DFT results

Q: What does r²SCAN+rVV10//rev-vdW-DF2 give for loss of a C atom from CCHO* to the Ru(0001) surface, leaving HCO* + C* (remark: not checked against measurements)?
A: The energy change of the surface reaction, each species adsorbed on its own is -0.18 eV.

Task: estimate the optB88-vdW//rev-vdW-DF2 result for *MoO2Br2 → *MoO2Br + *Br over Mo(111) (remark: this method puts whole depositions too far uphill).
Answer: energy change of the surface reaction, each species adsorbed on its own -0.64 eV